First-principles data

compound  space group  theory  line resistivity at 8 nm linewidth and 300 K (square cross-section, r2SCAN) [micro-ohm cm]
Na2TaWO6  R32  r2SCAN meta-GGA  42.2
tetragonal Hf2GeSiTe2  P-4m2, #115  r2SCAN meta-GGA  32.8
hexagonal ZrN  P6_3/mmc, #194  r2SCAN meta-GGA  13.0
hexagonal ZrTiSi  P-62m, #189  r2SCAN meta-GGA  26.5
trigonal CaMgZn4Al4Ge4  P-3m1, #164  r2SCAN meta-GGA  29.5
PtAu4  I4/m  r2SCAN meta-GGA  16.2
orthorhombic TaNb2Sn  Ama2, #40  r2SCAN meta-GGA  158.8
CaNi2Cu2Al  Cmmm  r2SCAN meta-GGA  15.3
ScZr2N3  P63mc  r2SCAN meta-GGA  51.3
tetragonal MoTc2Si  P4/mmm, #123  r2SCAN meta-GGA  28.0
hexagonal Hf2TiInB4  P-6m2, #187  r2SCAN meta-GGA  28.2
rhombohedral Ti2Be2C3  R-3m, #166  r2SCAN meta-GGA  40.9
hexagonal Cu2PdTe3  P6_3/mmc, #194  r2SCAN meta-GGA  65.8
hexagonal ScTiBe10  P6/mmm, #191  r2SCAN meta-GGA  27.3
Ni3IrZn4  P4/mmm  r2SCAN meta-GGA  21.5
triclinic Sc3ZnAl7Ge  P-1, #2  r2SCAN meta-GGA  27.5
hexagonal LiNi3B2  P6_222, #180  r2SCAN meta-GGA  26.1
hexagonal Hf3Ti2GeB8  P-6m2, #187  r2SCAN meta-GGA  31.1
Zr2B2C  P63/mmc  r2SCAN meta-GGA  24.9
hexagonal Y4InN3  P6_3/mmc, #194  r2SCAN meta-GGA  33.8
trigonal Hf3TiB2C3  P3m1, #156  r2SCAN meta-GGA  52.3
PtHg  P4/mmm  r2SCAN meta-GGA  15.6
tetragonal Ni5SbTe2  I4/mmm, #139  r2SCAN meta-GGA  26.9
tetragonal Pd3PtHg4  I4/mmm, #139  r2SCAN meta-GGA  16.9